{"compound": "RbZn(HSeO3)2Br", "space_group": "P2/c", "system": "holes", "method": "r2SCAN with spin–orbit coupling", "thermopower at 600 K for a doping level of 1e+18 cm⁻³ [μV/K]": 726, "thermopower at 600 K for a doping level of 1e+19 cm⁻³ [μV/K]": 527, "thermopower at 600 K for a doping level of 1e+20 cm⁻³ [μV/K]": 329, "thermopower at 600 K for a doping level of 1e+21 cm⁻³ [μV/K]": 131}